compound, space group, theory, ΔEf [eV atom⁻¹]
Ba2Si5N8, Pmn21, r2SCAN meta-GGA, -1.4
orthorhombic ordered Ga0.5Al0.5N, Pmc2_1, r²SCANh, -1.2
trigonal Zr7B3, P-3m1, r2SCAN meta-GGA, -0.5
Zn2GaO3(NO3), P-1, r²SCAN+rVV10, -1.3
monoclinic TiTl4O4, P2_1/m, r2SCAN meta-GGA, -1.6
rhombohedral Cu4TiAs2P2, R-3m, r²SCAN+rVV10, -0.3
tetragonal Mo3PN4, P-42c, r²SCAN+rVV10, -0.2
hexagonal Mn3VTh2, P6_3/mmc, r²SCAN+rVV10, 0.0
monoclinic MoTa2N5, C2, r2SCAN meta-GGA, -0.9
Ga2IrO5, C2/c, r2SCAN meta-GGA, -1.6
orthorhombic Bi3Ni3Ti2, Cmcm, r²SCAN+rVV10, -0.2
LiGe, R-3m, r2SCAN meta-GGA, -0.2
cubic Pd4Mn3Te4, P-43m, r2SCAN meta-GGA, -0.5
monoclinic Au4NiS3, Pm, r²SCAN+rVV10, -0.1
monoclinic HfGaSbO6, P2_1, r²SCAN+rVV10, -2.5
monoclinic GaCo2B, C2/c, r2SCAN meta-GGA, -0.2
cubic Au4S, P-43m, r²SCAN+rVV10, 0.0
MoCoPt2, Cmcm, r2SCAN meta-GGA, -0.2
monoclinic Pt2MoTi, P2_1/m, r2SCAN meta-GGA, -0.7
hexagonal Ir4Fe3B, P6_3/mmc, r2SCAN meta-GGA, -0.1
orthorhombic GaC3N5, Pnma, r²SCAN+rVV10, 0.2
BiB4N4, R-3m, r²SCAN+rVV10, -1.2
orthorhombic Be4CaCN2, Amm2, r2SCAN meta-GGA, -0.9
rhombohedral Mn8V7Si, R3m, r2SCAN meta-GGA, -0.2